Simulation summary

Formula, Space group, System, Method, Remark, Result
zinc-blende GeSi, F-43m, Cd on Si's site, r²SCAN with HSE06 band edges, a further charge may be stable, highest stable defect charge state 0.00 e
gas-phase reaction Hf(CH3)2Cp2 + SiH3OH → Hf(OSiH3)(CH3)Cp2 + CH4, -, "second reactant: a molecular model of a lone silanol, in its smallest model; surface modeled: silica", PBE0-D3(BJ)//ωB97X-D3(BJ), not checked against measurements, heat of reaction ΔH at 298 K -189.3 kJ mol⁻¹
"cleavage of hydrogen from surface-bound SiHI2, with SiI2 and H both staying adsorbed, on NiSi2(111) terminated by silicon", -, -, optB88-vdW//rev-vdW-DF2, the same calculation in rev-vdW-DF2 missed its lab check; a reactant or product has no intact minimum, activation barrier relative to the adsorbed reactant 0.70 eV
adsorbate-free β-Si3N4(0001), -, "etch step NF3(g) → 3 F (each on 1 Si) + N (on 1 N), with the surface's Si-N parted (NF3 breaking its N-F bond), cell area 1.50 nm²", HSE06-D3(BJ)//r²SCAN+rVV10, "not checked against measurements; the surface is metastable, as it has a lower form", pre-reaction adsorption energy (negative = favorable) -0.58 eV; reaction energy from separated reactants to product -13.08 eV
"p(2×2)-O/Ir(111) (0.25 ML, fcc hollow)", -, "Cl atom (bonded to W, and to Ir of the surface; one of 2 alike) of intact adsorbed WCl5, adsorbed at an areal density of 0.98/nm²", PBEsol ΔSCF on r²SCAN+rVV10 geometries, not checked against measurements; a bond of the surface opens, "Cl 2p3/2 BE shift (after adding the work function of the surface without adsorbates, reference: Cl attached to H in HCl vapor) -3.28 eV"
the reaction Al(CH3)ClI* → Al(CH3)I* + Cl* on Al-terminated Al3Ta(110), -, -, rev-vdW-DF2, this method missed its lab check; no saddle was found on the path; the top lies below the separated reactants or products, "maximum energy along the proposed reaction path, relative to the adsorbed reactant 0.36 eV; barrier along the proposed path, relative to the gas-phase reactant -1.74 eV"
Ru(0001) surface with a 1/4 ML p(2×2) oxygen adlayer in hcp hollow sites, -, "C atom (in C9H9O3Ru; bonded to 2 H, C and Ru; C-C 1.42 Å, C-Ru 2.25 Å) of the adsorbed product of the step Ru(dmbd)(CO)3 → C9H9O3Ru* + H* (Ru(dmbd)(CO)3 dissociates at a C-H bond of one of the diene's methyls; dmbd = 2,3-dimethylbutadiene), adsorbed at an areal density of 0.99/nm²", RPBE ΔSCF on r²SCAN+rVV10 geometries, not checked against measurements; the product may have lower forms, "core-level C 1s binding-energy shift (relative to C bonded to 2 H, C and Ru in gaseous Ru(dmbd)(CO)3, after adding the adsorbate-free surface's work function) -0.37 eV"
glassy ZrF4, -, "reaction Zr(acac)* + F* + Sn(acac)2(g) → Zr(acac)2* + SnF(acac)(g) at a top Zr atom (originally bonded to 6 F), 1.39 nm² supercell", ωB97M-V//r²SCAN+rVV10, not checked against measurements; a state may be metastable; crowded by its periodic images; one site of one small amorphous model, ΔE_uptake of the ligand -0.78 eV
amorphous TiO2 with 4.1 OH per nm², -, "reaction C5H13O2Si* + H* → C3H8 + C2H6O2Si* at a full inhibitor layer of trimethoxy(propyl)silane (bound by Si(nPr)(OMe)3 + H* → SiC5H13O2* + CH4O; 2.0 per nm²), 1.46 nm² cell", HSE06-D3(BJ)//r²SCAN+rVV10, r2SCAN+rVV10 missed its lab check on layers' densities and losses; one patch of a glass that a learned potential made; other bonds change too, reaction energy excluding product desorption 0.03 eV; reaction energy with products at infinite separation 0.34 eV; by-product desorption energy 0.31 eV
"gallium zinc oxide (amorphous, 1 Ga per 2 Zn)", -, "O atom (bonded to 1 Ga and 3 Zn; 3.46 Å from the defect) at interstitial H (charge -1; as H on metal; nearest metals Ga at 1.6 Å, Zn at 1.8 Å, Zn at 2.8 Å, Ga at 2.9 Å and Ga at 2.9 Å)", DFT (r2SCAN), such values missed their lab check; a learned potential made the glass; usually not the lowest form at this charge, ¹⁷O quadrupole coupling constant (C_Q) -2.89 MHz; electric field gradient asymmetry parameter 0.31
gas-phase dissociation GeH2(OMe)2 → GeH2(OMe) + OCH3, -, -, ωB97M-V//ωB97X-D3(BJ), not checked against measurements, dissociation energy at 0 K 3.81 eV
gas-phase reaction SiCl4 + H2S → SiCl3(SH) + HCl, -, -, transition-state theory on ωB97M-V//PBE0-D3(BJ), not checked against measurements; the barrier from the reactants' complex may be much higher, log10 k_eff (s⁻¹) per molecule at 100 Pa co-reactant pressure and 200 °C -15.0; log10 k_eff (s⁻¹) per molecule at 100 Pa co-reactant pressure and 300 °C -11.8; log10 k_eff (s⁻¹) per molecule at 100 Pa co-reactant pressure and 400 °C -9.6
"hydroxylated α-cristobalite SiO2(101) (single silanols, 4.9 OH/nm²)", -, "O atom (in C12H15HfO; bonded to H and Hf; accepting 2 H bonds from O) of the adsorbed product of the step O-Hf(MeCp)2(OMe)* + H2O + H2O → O-Hf(MeCp)2(OH)* + MeOH + H2O (earlier: Hf(MeCp)2Me(OMe) binds at O-H and loses Me as CH4), adsorbed at an areal density of 0.61/nm²", HSE06 ΔSCF on r²SCAN+rVV10 geometries, not checked against measurements; the product may have lower forms, EB(O 1s) − EB(O 1s of O bonded to 2 H in gas-phase H2O) -2.48 eV
gaseous tBu-dad, -, "name: 1,4-di-tert-butyl-1,4-diazabutadiene", PBE0-D3(BJ)//ωB97X-D3(BJ), this method's mean absolute error is over its lab check's limit, adiabatic electron affinity (EA_a) 0.29 eV
SiHI* → SiI* + H* on the Si-terminated tetragonal WSi2(112) surface, -, -, harmonic transition-state theory on optB88-vdW//rev-vdW-DF2, "the same calculation in rev-vdW-DF2 missed its lab check on barriers; the barrier may be too low, as DFT didn't follow the whole path", "log10(k1/s⁻¹), forward step, T = 200 °C 6.8; log10(k1/s⁻¹), forward step, T = 300 °C 7.9; log10(k1/s⁻¹), forward step, T = 400 °C 8.6; 300 °C reverse rate constant per site at unit coverages, log10(k/s⁻¹) 6.3"
hydroxyl-covered (0001) face of alpha-Al2O3 with 15.3 bridged OH groups/nm², -, "band of the O-H stretch of hydrogen-bonded OH bonded to two Al (one mode per cell) at the reacting site before the step O-H* + Hf(OMe)4 → O-Hf(OMe)3* + MeOH, 1.4 nm² surface cell", r²SCAN+rVV10, not checked against measurements, IR intensity per cell from the dynamic dipole normal to the surface 0.3 km/mol
gaseous HfF(OH)2⁺, -, "singlet, cation of: fluorodihydroxohafnium", ωB97X-D3(BJ), -, vibrational zero-point energy 0.767 eV; lowest harmonic frequency 113 cm⁻¹; max. harmonic vib. freq. 3918 cm⁻¹
gaseous GeCl3(NMe3), -, name: trichloro(trimethylamine)germanium, ωB97M-V//ωB97X-D3(BJ), not checked against measurements, adiabatic electron affinity EA_ad (anion fragments into a weakly bound complex) 3.34 eV
"1H-MoSe2 monolayer, free-standing, with one top-side Se point vacancy and one V atom", -, -, r²SCAN+rVV10, this method missed its lab check, "binding strength at the deepest site, measured from the isolated atom (positive if bound) 4.13 eV; saddle-point energy for permeation relative to the free atom -1.51 eV; lowest-energy-site energy with respect to bulk vanadium 0.78 eV; transition-state energy for passing through the sheet, relative to bulk V 3.41 eV; energy relative to an adatom on the pristine sheet at its deepest site -2.16 eV; ETS for penetration vs. adatom on the pristine sheet 0.47 eV"
gaseous SnF4(PMe3), -, name: tetrafluoro(trimethylphosphine)tin, binary-encounter-Bethe (BEB) theory on Hartree-Fock orbitals with an ωB97M-V threshold, not checked against measurements, maximum total EI cross section 16.7 Å²; position of the maximum in the electron ionisation cross-section 94 eV
gaseous bis(acetylacetonato)platinum (Pt(acac)2), -, "C atom (bonded to O and 2 C; one of 4 alike), isolated molecular species", PBEsol ΔSCF on r²SCAN+rVV10 geometries, "its lab check passed, but lacked some of these elements", "C 1s BE (vs. E_vac, one-point calibration to experiment) 291.95 eV; EB(C 1s) − EB(C 1s of C bonded to 4 H in gas-phase CH4) 1.11 eV"
H_i point defect near the interface of a-Al2O3 on a-InGa3Zn2O8, -, "within amorphous InGa3Zn2O8, 0.6 Å off interface 1, attached to 1 O in charge state q = +1, to 1 Zn in charge state q = -1", DFT (r2SCAN), one site in one model; one charge is only metastable; the glass itself may hold the carrier; its depth differs with its charge; the same calculation in HSE06 missed its lab check, (+1/-1) charge transition level above the a-InGa3Zn2O8 VBM 2.64 eV
clean (111) surface of rhodium, -, "N atom (in C6H18N3Sn; bonded to 2 C and Sn) of reacted Sn(NMe2)4 (split into C6H18N3Sn (on Rh) and C2H6N (on Rh)), adsorbed at an areal density of 1.01/nm²", RPBE ΔSCF on r²SCAN+rVV10 geometries, "its lab check passed, but had no case like this; other products may be lower; the hole is probably overscreened in this small cell; a charge-transfer final state, so the main line may lie higher", nitrogen 1s electron binding energy below the Fermi level after calibration against a single experimental peak 397.96 eV
"Ge(100)-(2×1), OH + H on every dimer, non-alternating (all OH on the same side of the dimer row)", -, "reaction O-H* + SiH3(NiPr2) → O-SiH3* + HNiPr2 (first ligand exchange), 1.28 nm² supercell", ωB97M-V//r²SCAN+rVV10, r2SCAN+rVV10 missed its lab check on barriers; a higher saddle may lie on the way; includes a rearrangement after desorption, overall energy barrier including desorption (largest rise from any state to a later one) 0.60 eV